Simulation summary

Crystal, Symmetry, Case, Method, Remark, Result
the reaction NiCp2* → Ni(cyclo[CCHCHCHCH])(Cp)* + H* on Ni/Si-terminated NiSi(010) (axes b < a < c), -, -, optB88-vdW//rev-vdW-DF2, the same calculation in rev-vdW-DF2 missed its lab check, "E_TS − E_IS, with the adsorbed reactant as initial state 0.87 eV; transition-state energy relative to the gas-phase reactant -1.20 eV"
short-circuited CoSi2(001)/Hf0.5Zr0.5O2(001)/CoSi2(001) capacitor with a ferroelectric Pca2_1 film and Si-terminated electrodes, -, "8 cation planes thick, ordered alloy, fluorite-type CoSi2 strained to fit the film, abrupt single-domain model, polarization counted from cubic fluorite, with 1/2 O removed for each outermost cation at its top interface, at the bottom electrode", RPBE on r2SCAN+rVV10 geometries, the same calculation in r2SCAN+rVV10 missed its lab check; the electrode is strained by up to 5.1%; includes any change in the interface's bonding, Φ_n(P away from electrode) − Φ_n(P toward electrode) -0.11 eV
amorphous Ga-Zn oxide (Ga:Zn = 1:5), -, "Zn atom (bonded to 4 O; 3.48 Å from the defect) at interstitial H (charge +1; as a hydroxyl; nearest metals Zn at 2.5 Å, Zn at 2.5 Å, Ga at 2.7 Å, Zn at 2.9 Å and Zn at 3.3 Å)", DFT (r2SCAN), "not checked against measurements; a learned potential made the glass; without the cell's charged background, about 0.2 eV higher per unit of positive charge; with the core hole its sign may differ", "Zn 1s binding energy shift in the initial-state approximation, relative to the Zn mean in the pristine film -0.32 eV; initial-state ΔBE(Zn 1s) vs. the same atom without the defect 0.04 eV"
Mo, Im-3m, "Ga randomly substituted for Mo, 12.0 per 100 lattice sites", DFT-PBEsol, -, "root mean square deviation (RMSD) of atomic positions from the lattice sites 0.05 Å; maximum principal strain relative to the perfect crystal at equal volume, in any cell, ±2 percentage points 0.2 %"
hydroxylated (-111) face of monoclinic-phase HfO2 bearing 2.3 terminal and 2.3 bridging OH groups per square nanometer, -, "surface Hf atom (bonded to 7 O; 1.8 Å below the adsorbate-free surface's top heavy atom) beside intact adsorbed TaF5, coverage 0.76 per nm²", HSE06 ΔSCF on r2SCAN+rVV10 geometries, "its lab check passed, but had no case like this; partly dissociated, with a bond stretched by over 18%; its calibration, in a metal, may not carry over; a bond of the surface opens; less sure for a transition metal in a compound", binding energy E_b of the hafnium 4f7/2 level with respect to the vacuum level of the surface without adsorbates (calibrated to one measured line) 21.31 eV
"amorphous multicomponent oxide with In, Ga and Zn cations in a mole ratio of 2:1:3", -, "O atom (bonded to 2 Ga and 1 Zn; 3.13 Å from the defect) at an O vacancy holding one H (charge +1; as H on metal; the missing O was bonded to 3 In; nearest metals In at 2.1 Å, In at 2.2 Å, In at 2.6 Å, Ga at 2.7 Å and Ga at 3.2 Å)", DFT (r2SCAN), such values missed their lab check; a learned potential made the glass, nuclear quadrupole coupling constant C_Q of ¹⁷O 4.76 MHz; asymmetry η_Q of the quadrupole coupling tensor 0.29
dissociation of adsorbed N2O into adsorbed NO and N on Cl-precovered Rh(111) (6.0 Cl atoms per nm²), -, 1.01 nm² cell, rev-vdW-DF2, not checked against measurements, "surface reaction energy ΔE, each adsorbate in its own cell -0.99 eV"
m-ZrO2, -, "C_O center, on the O site with 4 Zr neighbours at a mean 2.21 Å, net spin 1 μB at charge -1 and 0 μB at charge -2", hybrid DFT (HSE06), "one charge is never the lowest (negative U); the host also self-traps holes; such barriers missed their lab check, and real ones can be far lower", "Marcus hole-capture barrier, q = -2 0.92 eV"
"interstitial Ag in phosphosilicate glass, one P to every eight Si", -, "charge 0, mean over cells", PBEsol on r2SCAN geometries, not checked against measurements; the glass is a bond-switching model, barrier to diffuse 10 Å from its lowest-energy site 0.71 eV
GaSb (space group F-43m) doped with Si to 1.1×10²¹ cm⁻³ (6.25% substitution of Sb), -, "periodic array of neutral dopants, at the undoped r2SCAN+rVV10 lattice, no spin-orbit coupling", TASK on r2SCAN geometries, not checked against measurements, "height of the L valley above the bottom of the conduction band in the pure host 0.225 eV; Δ(E_L − E_c) of the L conduction valley on doping -0.040 eV; Δ-valley energy at 0.81 Γ–X relative to the CBM (undoped) 0.683 eV; energy shift upon doping of the conduction valley at 0.81 of the Γ–X distance, measured from the band edge -0.060 eV"
"hydroxylated α-cristobalite SiO2(101) (single silanols, 4.9 OH/nm²)", -, "C atom (in C3H9O4Si; bonded to 3 H and Si) of the adsorbed product of the step O-SiMe2(OMe)* + O3 → O-SiMe(OMe)(OOOMe)* (earlier: SiMe2(OMe)2 binds at O-H and loses OMe as MeOH), coverage 0.61 per nm²", r2SCAN on r2SCAN+rVV10 geometries, the product may have lower forms, "ground-state QTAIM charge of C -0.82 e; final-state Bader charge of C, including the core-hole charge -1.44 e; ΔN_Bader of the adsorbate (core-hole state minus ground state, overestimates charge transfer) 0.08"
hydroxylated wurtzite ZnO(0001) (5.6 bridging OH/nm²), -, "N atom (bonded to 2 H and N, and to Zn of the surface; donating an H bond to O; one of 2 alike) of intact adsorbed N2H4, coverage 0.92 per nm²", HSE06 ΔSCF on r2SCAN+rVV10 geometries, the slab has an unscreened polarization field; the slab's own field lowers the top's lines by roughly 0.2 eV against the substrate's; a bond of the surface opens, binding energy E_b of the nitrogen 1s level with respect to the vacuum level of the surface without adsorbates (calibrated to one measured line) 404.27 eV
amorphous In-Ga-Zn oxide (In:Ga:Zn = 3:1:2), -, "Ga atom (bonded to 4 O; 3.36 Å from the defect) at an O vacancy holding two H (charge +2; as one H on metal and a hydroxyl; the missing O was bonded to 4 In; nearest metals In at 2.1 Å, In at 2.3 Å, In at 2.3 Å, In at 2.6 Å and Ga at 3.5 Å)", DFT (r2SCAN), "such values missed their lab check; a learned potential made the glass; the sign means little, as η is near 1", quadrupole interaction constant C_Q of the ⁷¹Ga nucleus 18.2 MHz; asymmetry η_Q of the quadrupole coupling tensor 0.90
H in place of one Co atom in the top plane of the Co/Si-terminated CoSi2(110) surface, -, "H sits at the side of the vacancy, whose formation is included", rev-vdW-DF2, this method missed its lab check on pure metals, "replacement energy of Co by H, with ½ H2(g) as the H source and ferromagnetic solid Co as the Co reservoir 1.06 eV; ΔE_seg (this site minus the equivalent site at 3.8 Å depth) -1.33 eV"
interstitial H atom in the vicinity of the a-Al2O3/a-SiO2 interface, -, "1.5 Å into the amorphous Al2O3 from interface 1, bonded to 1 O at charge +1, bonded to 2 Al at charge -1", hybrid DFT (HSE06), one site in one model; its depth differs with its charge; this method missed its lab check; includes rebonding, "offset ΔQ of the potential energy minima in the configuration coordinate diagram, +1/-1 11.1 amu^½ Å"
bare hexagonal La2O3(0001), -, "ordered monolayer of the sulfonic acid C12H26O3S (R-SO3H → RSO3* + H*, R = dodecyl, H* on a surface anion), 4.99 molecules per nm², 2 per cell", optB88-vdW on rev-vdW-DF2 geometries, not checked against measurements; includes a rearrangement of the surface, energy of reaction per attached molecule starting from the unfunctionalised substrate and the gas (negative if downhill) -3.18 eV